Ni3Pt(100) slab (No. 139), t_film = 5.4 Å by PBEsol+DMFT => maximum PM-phase persistent d-shell moment 0.829 μ_B, largest instantaneous d-shell magnetic moment 1.071 μ_B, quasiparticle mass enhancement 4.491
Al5Rh4Ru(101) slab (No. 123), t_film = 5.8 Å by GGA-PBEsol => workfunction 4.11 eV
RhTiSi(100) slab (No. 62), t_film = 9.3 Å by HSE => D(E) averaged from about 0.2 eV below to about 0.2 eV above EF 0.364 states/eV per atom
Ag5Pt7 (No. 25), neutral Pt-site vacancy (site 2 of 5), in the platinum-rich limit, using a cell of 36 atoms by r²SCAN => defect formation energy 0.86 eV
Pt6VZr (No. 123), neutral vanadium-site vacancy, 32 atoms per supercell by PBEsol+DMFT => maximum PM-phase persistent d-shell moment 1.044 μ_B, largest instantaneous d-shell magnetic moment 2.089 μ_B
Ca2Rh3PtSn4 (P-4m2), neutral Ca vacancy, 30-atom cell, from the pure elements by BEEF-vdW (remark: doubtful: it includes the strain energy of another functional's geometry) => defect formation energy 2.65 eV
Ga2Zr4Se3S5 (No. 8) by BLYP (remark: doubtful: it includes the strain energy of another functional's geometry) => mixing enthalpy with respect to P2/m Zr2GaSe4 and P2/m Zr2GaS4 3.688 meV/atom
Ir5Ti4Sc (No. 123) by PET-OMAD-S (machine-learned potential) => formation energy -0.87 eV/atom
W8Sn (I4/mmm) by r²SCAN => formation energy 0.18 eV/atom
LaScAgGa (F-43m), (110) surface, 7.6 Å film by r²SCAN => workfunction 3.32 eV
CdSiPAs (No. 24), Bi substitutional on As, 6.25% Bi doping by HSE => calculated largest eigenvalue gap in the neighborhood of the Fermi level 1.719 eV, calculated energy separation between the highest filled and lowest empty states 1.719 eV
Pt3IrSb8 (No. 148) by MS-B86bl (remark: doubtful) => D(E) averaged from about 0.4 eV below to about 0.4 eV above EF 0.403 states/eV per atom
PtSSe (No. 166), 2D sheet, 2 monolayers by HSE06+D3 => IP 6.62 eV
CaSrSSe (No. 160), neutral Ca-site vacancy, 28-atom host supercell, chemical potentials taken from the elemental phases by GGA-PBEsol => defect formation energy 7.05 eV
CuAu2Sr (No. 166) by r²SCAN => D(E) averaged from about 0.2 eV below to about 0.2 eV above EF 0.255 states/eV per atom, avg. Fermi velocity vF 8.265 10⁵ m/s
Si7C (I-42m), (100) surface, 5.2 Å film by MACE-MPA-0 (machine-learned potential) => surface energy per unit area 1.20 J/m²
Cs5H4Br(100) slab (No. 12), t_film = 13.2 Å by r2SCAN+D3(BJ) => IP 3.17 eV
AgSr2Ge2 (No. 12) by r2SCAN+D3(BJ) => D(E) averaged from about 0.2 eV below to about 0.2 eV above EF 0.387 states/eV per atom
Hf2Zr2S5Te3 (P1), neutral S vacancy (site 2 of 5), 24-atom cell by HSE06+D3(BJ) => D(E) averaged from about 0.4 eV below to about 0.4 eV above EF 0.275 states/eV per atom
Pd2WHfZr4Si8 (No. 8) by r²SCAN => theoretical density 7.410 g/cc, cell length a 10.55 Å, cell length b 7.529 Å, unit-cell edge length c 8.011 Å, interaxial angle β in the conventional cell 124.9 °, mean Hf–neighbor distance (7 nearest neighbors) 2.726 Å
AlIn2As3 (No. 164) by GGA-PBEsol => average volume per atom 21.1 Å3/atom
Sc6Si2C (No. 225), W substitutional on Sc, 1/24 substitution by r²SCAN => cell length a 8.719 Å, average distance from the impurity site to its closest neighbour 2.212 Å, atomic volume change ΔΩ/Ω0 -1.443 %
MoW3V3(100) slab (No. 2), t_film = 9.2 Å by MVS => D(E) averaged from about 0.2 eV below to about 0.2 eV above EF 0.755 states/eV per atom
monoclinic aluminum orthoniobate, Ir substitutional on Nb, 16.7% Ir doping by HSE => cell length a 12.10 Å, cell length b 3.777 Å, unit-cell edge length c 6.413 Å, average nearest-neighbor distance at the 6-coordinate dopant site 1.957 Å, atomic volume change ΔΩ/Ω0 -0.268 %